## monoclinic CsAg(NO3)2 (space group C2/m)
r2SCAN+rVV10 results
calculated smallest valence-to-conduction band separation at the same k-point: 3.03 eV

## triclinic CaGe2O5
DD-r2SCANH with spin-orbit coupling results
calculated energy gap: 6.1 eV

## monoclinic La2NiMnO6 (lanthanum nickel manganite) (space group C2/m)
r2SCAN+U results
maximum local magnetic moment: 2.73 μ_B
μ_0M: 0.50 T
ferromagnetic stabilization energy relative to the lowest competing magnetic order: 29 meV per magnetic atom
measured: La2NiMnO6 (double perovskite): ordered moment 3 μB (ceramic, for Mn, neutron diffraction); La2NiMnO6 (double perovskite, P21/c): saturation moment per atom 0.496 μB (ceramic, low temperature)

## tetragonal LiTlO2 (space group P-4m2)
DFT-r2SCAN results
mean atomic volume: 13 Å³/atom

## trigonal HfIr2Sn2Sb (space group P3m1)
DFT-r2SCAN results
total magnetic moment per atom: 0.0 μ_B/atom

## triclinic FeThI5Br (space group P1)
r2SCAN+U+rVV10 results
mean atomic volume: 42 Å³/atom

## monoclinic yttrium oxide (space group C2/m)
DFT-PBE results
total magnetic moment per atom: 0.0 μ_B/atom

## monoclinic HgZnGeS4 (space group Pc)
DFT-HSE06 results
total magnetic moment per atom: 0.0 μ_B/atom

## tetragonal Eu2Ti2O5S2 (space group I4/mmm)
DFT-r2SCAN results
remark: the magnetic order is undecided
maximum local magnetic moment: 6.16 μ_B
μ_0M: 0.83 T
abs(P(E_F)): 98 %
ferromagnetic stabilization energy relative to the lowest competing magnetic order: 0.0 meV per magnetic atom

## rhombohedral CdCO3 (cadmium carbonate) (space group R32), gap: HSE06
the Bethe-Salpeter equation (on r2SCAN's bands, from HSE06's gap) results
first bright exciton energy (based on the HSE06 gap): 4.83 eV

## tetragonal gamma-lithium aluminate
DFT-r2SCAN results
bulk modulus K: 101 GPa

## cubic Sc3Cu3Sb4 (space group I-43d)
DFT-HSE06 results
calculated smallest valence-to-conduction band separation at the same k-point: 0.64 eV

## monoclinic Ca2Co3O7 (space group C2/m)
DFT-r2SCAN results
mean atomic volume: 10 Å³/atom

## orthorhombic Th2Ru3Os2B4 (space group Fmmm)
DFT-r2SCAN results
total magnetic moment per atom: 0.0 μ_B/atom

## LiTa2S4 (space group P-3m1)
DFT-r2SCAN results
density ρ: 6.67 g/cm³
signed distance to the hull of all other phases (positive above): 22 meV per atom
cohesive energy: 5.54 eV per atom
density of states at the Fermi level: 0.33 per eV per atom

## tetragonal ZnGaAlTe4 (space group I-4)
r2SCAN+rVV10 results
enthalpy of formation: -0.5 eV per atom